DFT results

Ti3SnO8 (Cmmm) by r2SCAN, of the electrons alone, at long wavelengths => birefringence δ 0.226, refractive index 2.468
Ba2ZnWO6 (Fm-3m) by r2SCAN0, of the electrons alone, at long wavelengths => birefringence δ 0.000, refractive index 2.033
MgCd4Te5 (No. 119) by HSEsol, of the electrons alone, at long wavelengths => birefringence δ 0.016, refractive index 2.572
Rb2SnO3 (No. 63) by HSEsol, of the electrons alone, at long wavelengths => birefringence δ 0.075, refractive index 1.722
ZnCo3Fe8O16 (No. 115) by HSE06, on the structure from r2SCAN+U, of the electrons alone, at long wavelengths => birefringence δ 0.003, refractive index 2.240
(CH8N5)(C4N5) (No. 4) by r2SCAN, of the electrons alone, at long wavelengths => birefringence δ 0.276, refractive index 1.592
Ag2O3 (No. 43) by r2SCAN, of the electrons alone, at long wavelengths => birefringence δ 0.778, refractive index 3.370
Tl2MnSnTe4 (No. 121) by PBEsol+U, on the structure from r2SCAN+rVV10, of the electrons alone, at long wavelengths => birefringence δ 0.100, refractive index 3.725
Ba2LaTaO6 (C2/m) by r2SCAN0, of the electrons alone, at long wavelengths => birefringence δ 0.016, refractive index 1.976
Ga4SnO8 (No. 12) by r2SCANh, of the electrons alone, at long wavelengths => birefringence δ 0.077, refractive index 1.865
Cs2SiB4O9 (No. 5) by r2SCAN, of the electrons alone, at long wavelengths => birefringence δ 0.022, refractive index 1.574
spinel CdAl2O4 by r2SCAN0, of the electrons alone, at long wavelengths => birefringence δ 0.000, refractive index 1.782
ZnIn2Se4 (No. 82) by r2SCAN, of the electrons alone, at long wavelengths => birefringence δ 0.009, refractive index 2.621
BaCaF4 (No. 36) by r2SCAN, of the electrons alone, at long wavelengths => birefringence δ 0.025, refractive index 1.485
chalcopyrite AgAlS2 by r2SCANh, of the electrons alone, at long wavelengths => birefringence δ 0.070, refractive index 2.241 [experiment: refractive index 2.3 (chalcopyrite)]
cubic Sc2O3 by r2SCAN0, of the electrons alone, at long wavelengths => birefringence δ 0.000, refractive index 1.939 [experiment: refractive index 1.88 (at 550 nm)]
NaCa3MgFeSi4O14 (No. 1) by HSE06, on the structure from r2SCAN+U, of the electrons alone, at long wavelengths => birefringence δ 0.049, refractive index 1.652
langasite-type La3Ga5SnO14 by r2SCANh, of the electrons alone, at long wavelengths => birefringence δ 0.015, refractive index 1.906
GaAl4Sb5 (No. 44) by HSEsol, of the electrons alone, at long wavelengths => birefringence δ 0.010, refractive index 3.248
Ba4Ga2O7 (No. 14) by HSE06, of the electrons alone, at long wavelengths => birefringence δ 0.009, refractive index 1.856
Sr3Ga2O6 (No. 64) by r2SCAN, of the electrons alone, at long wavelengths => birefringence δ 0.044, refractive index 1.842
SrMoO4 (No. 12) by HSE06, of the electrons alone, at long wavelengths => birefringence δ 0.016, refractive index 1.631 [experiment: SrMoO4 (scheelite, I41/a): refractive index 1.94 (single crystal)]
wurtzite-stannite Cu2CdGeS4 (Pmn21) by r2SCAN, of the electrons alone, at long wavelengths => birefringence δ 0.129, refractive index 2.802
NiCoV4O12 (No. 5) by HSE06, on the structure from r2SCAN+U, of the electrons alone, at long wavelengths => birefringence δ 0.082, refractive index 2.024